{"formula": "La5Cu2", "sg": "C2/c", "xc": "DFT (r2SCAN)", "ρ [g/cm^3]": 6.38, "energy relative to competing phases [meV/atom]": 25, "cohesive energy of the solid [eV atom⁻¹]": 3.99, "DOS(EF) [per eV per atom]": 1.03}
{"formula": "Ca2AgSn2", "sg": "C2/m", "xc": "DFT (r2SCAN)", "ρ [g/cm^3]": 5.23, "energy relative to competing phases [meV/atom]": 10, "cohesive energy of the solid [eV atom⁻¹]": 3.34, "DOS(EF) [per eV per atom]": 0.33}